Simulation summary

r2SCAN+rVV10 predicts that ScAs3S6 (space group P21) has a volume per atom of 24.3 Å³ per atom.

r2SCAN gives YNb3Fe8 (space group P3m1, No. 156) a volume per atom of 14.4 Å³ per atom.

r2SCAN predicts that AlPO4 (space group P1) has a magnetic moment of 0.00 μB per atom.

r2SCAN+rVV10 predicts that In2SbSe5 (space group P-3m1, No. 164) has a density of 5.59 g/cc, an energy relative to competing phases of 73 meV per atom and a cohesion energy of 3.14 eV per atom.

r2SCAN+U predicts that SrCu2O3 (space group I41/amd, No. 141) has a largest site-resolved magnetic moment of 0.62 Bohr magnetons, a magnetisation μ0M of 0.00 T and an E(lowest non-FM order) − E(FM) of -26.4 meV per magnetic atom.

r2SCAN+rVV10 predicts that ZnRuF7 (space group P-3, No. 147) has an E(lowest non-FM order) − E(FM) of -3 meV per magnetic atom.

r2SCAN+rVV10 gives MnSnS2 (space group Pmn21, No. 31) a formation energy from the elements of -0.79 eV per atom.

PBEsol gives Mo4CH2 (space group Pbam, No. 55) a compression modulus of 290 GPa.

r2SCAN predicts that CoMnS2 (space group R3m) has a volume per atom of 19.5 Å³ per atom.

r2SCAN+rVV10 gives BiHg3TeS3Br (space group P63mc, No. 186) a volume per atom of 28.1 Å³ per atom.

r2SCAN+U+rVV10 predicts that Bi2FePdO6 (space group Pc, No. 7) has a largest site-resolved magnetic moment of 3.77 Bohr magnetons, a magnetisation μ0M of 0.00 T and an E(lowest non-FM order) − E(FM) of -86 meV per magnetic atom.

r2SCAN+U gives AuHfTiO5 (space group P21/c, No. 14) a formation energy from the elements of -2.69 eV per atom.